First-principles data

crystal, space group, case, theory, γ_surf [J m⁻²]
HfTiMo2N4, C2/m, "(010) surface, 5.8 Å film", PET-OMat-S (machine-learned potential), 1.54